Simulation summary

La2Rh3PtP4 (C222), Au substituting for Rh (4-fold site), 1 in 9; vdW-DF3-opt2 (remark: doubtful: it includes the strain energy of another functional's geometry); substitutional energy 0.7 eV
4H-SZn, Te_S defect (site 1 of 2), on 1 of 16 sublattice sites; MACE-MPA-0 (machine-learned potential); substitutional energy 1.2 eV